Simulation summary

TiMoPt2 (space group P4/mmm, tetragonal) was studied in DFT (r2SCAN), where its quadrupole coupling size (Mo) equals 1.37 MHz, its highest NQR line (Mo) equals 0.412 MHz, its field gradient Vzz (Pt) equals -6.78 ×10²¹ V/m² and its field gradient's asymmetry (Pt) equals 0.61.
Within DFT (r2SCAN), BaLa2Ru (space group R3m, rhombohedral) is found to have a quadrupole coupling size (Ru) of 52.8 MHz and a highest NQR line (Ru) of 15.8 MHz.
Within DFT (r2SCAN), Mg2Au2Ga3 (space group C2/m, monoclinic) is found to have a quadrupole coupling size (Au) of 89.1 MHz and a highest NQR line (Au) of 46.1 MHz.
Within r2SCAN+rVV10, stannite Cu2HgGeTe4 (space group I-42m, tetragonal) is found to have a quadrupole coupling size (Hg) of 33.2 MHz, a highest NQR line (Hg) of 16.6 MHz, a field gradient Vzz (Ge) of -0.46 ×10²¹ V/m², a quadrupole coupling size (Ge) of 2.17 MHz and a highest NQR line (Ge) of 0.362 MHz.
HgC2NH8Br3 (space group P21/m, monoclinic) was studied in r2SCAN+rVV10, where its quadrupole coupling size (Hg) equals 334 MHz and its highest NQR line (Hg) equals 187 MHz.
Within r2SCAN+rVV10, RbOsHBr6 (space group P1, triclinic) is found to have a quadrupole coupling size (Os) of 548 MHz and a highest NQR line (Os) of 295 MHz.
Within DFT (r2SCAN), La2Sc2Si2N (space group I4/mmm) is found to have a quadrupole coupling size (Sc) of 42.0 MHz, a highest NQR line (Sc) of 8.98 MHz, a field gradient Vzz (Si) of -0.06 ×10²¹ V/m² and a field gradient Vzz (N) of 1.78 ×10²¹ V/m².
Within DFT (r2SCAN), CoRh2Ir (space group I-4m2) is found to have a quadrupole coupling size (Ir) of 47.8 MHz and a highest NQR line (Ir) of 23.9 MHz.
MgIrCu (space group Imma) was studied in DFT (r2SCAN), where its quadrupole coupling size (Ir) equals 526 MHz and its highest NQR line (Ir) equals 263 MHz.
Mg2Pd6Au (space group P42/mnm) was studied in DFT (r2SCAN), where its quadrupole coupling size (Au) equals 159 MHz and its highest NQR line (Au) equals 79.5 MHz.
EuIrGe2 (space group Cmcm, orthorhombic) was studied in DFT (r2SCAN), where its quadrupole coupling size (Ir) equals 120 MHz and its highest NQR line (Ir) equals 65.8 MHz.
RbAuH2 (space group I4/mcm) was studied in DFT (r2SCAN), where its quadrupole coupling size (Au) equals 1273 MHz and its highest NQR line (Au) equals 637 MHz.